Compound	Space group	Method	ρ_calc [g cm⁻³]	Energy above the convex hull of competing phases [meV/atom]	Cohesive energy [eV/atom]	DOS(EF) [per eV per atom]
ZnNi2B	C2/m	r²SCAN	8.15	1	4.53	0.34